Simulation summary

Compound & Case & Functional & Remark & log10 of the net turnover frequency in s⁻¹ at 150 °C, neglecting competing reactions & log10 of the net turnover frequency in s⁻¹ at 250 °C, neglecting competing reactions & log10 of the net turnover frequency in s⁻¹ at 350 °C, neglecting competing reactions & log10 of the net turnover frequency in s⁻¹ at 450 °C, neglecting competing reactions \\
\hline
methylated amorphous SiO2 (a model of SiOCH), with 2.8 Si-CH3 and 1.4 OH per nm², carrying the product of O-H* + MoO2Br2 → O-MoO2Br* + HBr & reaction MoO2Br* + H2 → MoHO2* + HBr, 1.45 nm² cell, gas at 10 Pa & transition-state theory on HSE06-D3(BJ)//r2SCAN+rVV10 & not checked against measurements; one patch of a glass that a learned potential made; the slab may have a lower form & -14.5 & -11.2 & -9.0 & -7.4 \\